## Hg2ZnSeTe2 (Imm2), at 3 GPa
hybrid DFT (HSE06) results
theoretical band-gap energy: 0.5 eV

## Sn<sub>2</sub>GeSi (C2, #5)
PET-OMat-S (machine-learned potential) results
arithmetic mean of the Voigt and Reuss shear moduli: 31.78 GPa
E<sub>VRH</sub>: 78.45 GPa
isotropic Poisson ratio (VRH): 0.234
hardness (Vickers, empirical estimate): 4.798 GPa
longitudinal wave velocity of the polycrystalline aggregate: 4.320 km s⁻¹
v<sub>t</sub> (polycrystal): 2.544 km s⁻¹

## Au<sub>2</sub>Ag (I4/mmm, #139), on the lattice of Au2In
DFT (PBEsol) results
N(E) within ~0.2 eV of E<sub>F</sub>: 0.277 states/eV per atom
average Fermi velocity: 11.86 10⁵ m/s
ħω_p (directional average): 7.706 eV
ω<sub>p</sub> (basal plane): 7.520 eV
unscreened plasma frequency along c: 8.064 eV
direction-averaged resistivity scaling figure of merit (ρ<sub>0λ</sub>): 10.53 10⁻¹⁶ Ω m²

## Zr<sub>2</sub>PdSb<sub>3</sub> (P-4m2, #115)
r²SCAN-L results
N(E) within ~0.2 eV of E<sub>F</sub>: 0.488 states/eV per atom

## MoNi<sub>5</sub> (P-62m, #189)
DFT (LDA) results
formation energy from the elements: -0.1 eV per atom

## ZrAuGa (P6<sub>3</sub>mc, #186)
rSCAN results
formation energy from the elements: -0.7 eV per atom

## TlHBr (Immm, #71)
DFT (PBEsol) results
unit-cell parameter a: 4.591 Å
cell length b: 4.593 Å
density ρ: 5.364 g/cm3
⟨d<sub>NN</sub>⟩: 2.293 Å

## RhCu<sub>7</sub> (P4/mmm, #123)
GFN1-xTB (tight binding) results
volume per atom: 14 Å³/atom

## Ba<sub>2</sub>Ag (P-3m1, #164)
hybrid DFT (HSE06) results
bulk elastic modulus: 10 GPa

## CsLiZnSe<sub>2</sub> (I-4m2, #119)
hybrid DFT (HSE06) results
theoretical lowest direct bandgap: 2.992 eV
hole conductivity effective mass (directional harmonic mean): 0.614 m_e

## HfSn2Se6 (C2/m)
HISS results
theoretical band-gap energy: 1.0 eV

## PbAtI (Cm, #8)
rev-vdW-DF2 results
remark: doubtful: it includes the strain energy of another functional's geometry
formation energy from the elements: -0.8 eV per atom

## Hf<sub>2</sub>GeN<sub>4</sub> (I-42d, #122), -2.4% uniaxial strain along [001]
DFT (r2SCAN) results
unit-cell parameter a: 7.382 Å
unit-cell parameter c: 6.462 Å
density ρ: 9.160 g/cm3
⟨d<sub>NN</sub>⟩: 1.913 Å
min. N–1NN distance: 1.855 Å
largest N–ligand distance in the first coordination shell: 2.185 Å

## Li<sub>2</sub>MgZnN<sub>2</sub> (R3m, #160)
r²SCAN+rVV10 results
remark: doubtful: it includes the strain energy of another functional's geometry
formation energy from the elements: -0.7 eV per atom

## NbNi<sub>4</sub>Ga (P-1, #2)
PET-OMat-S (machine-learned potential) results
volume per atom: 13 Å³/atom

## TaRh (Pnma, #62)
rev-vdW-DF2 results
volume per atom: 16 Å³/atom

## Pd<sub>4</sub>Al<sub>3</sub> (Immm, #71)
DFT (PBEsol) results
volume per atom: 14 Å³/atom

## MoRh<sub>2</sub>Al (P4/mmm, #123)
r²SCAN+rVV10 results
ħω_p (directional average): 5.290 eV
ω<sub>p</sub> (basal plane): 5.422 eV
unscreened plasma frequency along c: 5.016 eV
direction-averaged resistivity scaling figure of merit (ρ<sub>0λ</sub>): 13.47 10⁻¹⁶ Ω m²
ρ<sub>0λ</sub> within the basal plane: 12.67 10⁻¹⁶ Ω m²
c-axis resistivity scaling figure of merit (ρ<sub>0λ</sub>): 15.40 10⁻¹⁶ Ω m²

## nickel metasilicate (R-3, #148), -1.5% uniaxial strain along [0001]
TASK results
net spin moment: 0.4 μB/atom

## ScTi5 (P-62m), on the lattice of ScZr5
hybrid DFT (HSE06) results
N(E) within ~0.2 eV of E<sub>F</sub>: 0.628 states/eV per atom

## LaRuRhAs<sub>2</sub> (I-4m2, #119)
DFT (PBEsol) results
density ρ: 8.821 g/cm3
⟨d<sub>NN</sub>⟩: 2.588 Å
unit-cell parameter a: 4.067 Å
unit-cell parameter c: 11.22 Å
average La-site bond length (16 nearest neighbors): 3.349 Å

## TiSnPtS<sub>6</sub> (R3, #146), +1.2% biaxial strain in the (0001) plane
HSEsol+SOC results
theoretical lowest direct bandgap: 1.577 eV

## stannite copper zinc germanium sulfide, +1.6% uniaxial strain along [001]
DFT (r2SCAN) results
strain energy: 0.938 meV/atom
stress along the uniaxial loading direction (positive for tension): 1.031 GPa

## hafnium disilicide (P6<sub>2</sub>22, #180)
DFT (PBEsol) results
N(E) within ~0.2 eV of E<sub>F</sub>: 0.353 states/eV per atom